Simulation summary

| formula | symmetry | method | remark | result |
|---|---|---|---|---|
| Sn2PrLi | Cmcm | r²SCAN | - | E_f -0.66 eV atom⁻¹ |
| RhCo3S6 | R-3 | r²SCAN | - | bandgap (r2SCAN, SOC not included) 0.07 eV |
| SnMgSrBr6 | P42nm | r2SCAN+rVV10 | - | NN Mg–Br separation 2.67 Å; NN Sn–Br separation 2.96 Å; NN Sr–Br separation 3.01 Å |
| ZnBa3ON2 | P4/mmm | r²SCAN | - | NN Zn–N separation 1.82 Å; NN Ba–O separation 2.58 Å; NN Ba–N separation 2.76 Å |
| CaAl4S7 | Pmn21 | r²SCAN | - | density 2.22 g/cm^3 |
| YbCaK2Sb2 | P-4m2 | HSE | - | calculated minimum direct band gap 1.90 eV; calculated electronic band gap E_g with SOC included 1.29 eV; calculated minimum direct band gap with spin-orbit coupling 1.29 eV |
| DyNdS3 | Pnma | r²SCAN | 4f levels left out | energy above hull (E_hull) 0.0 meV per atom; density 5.90 g/cm^3 |
| Mn4CaSr6O13 | P21 | r2SCAN+U | - | magnetic moment per atom 0.00 μB/atom |